Simulation summary

Calculations on Na2(NH3)8P3H3 [P2_1/m, no. 11] with r²SCAN+rVV10 yield a m*h,b of 1.6 mₑ and a hole effective mass mh* at 9° to the [101] axis of 14 mₑ.
With r²SCAN+U, we obtain for RbSrVF6 (rubidium strontium vanadium fluoride) [Imma, no. 74] a c-axis hole mass mh,c of 44 mₑ.
With r²SCAN+rVV10, we obtain for Rb2AgTaS4 [Fddd] a hole mass along the a-axis of 0.88 mₑ, a m*h,b of 2.5 mₑ and a c-axis hole mass mh,c of 5.8 mₑ.
With r²SCAN+U, we obtain for RbTiF4 (rubidium titanium fluoride) [Cmcm, no. 63] a hole mass along the a-axis of 9.4 mₑ and a c-axis hole mass mh,c of 10 mₑ.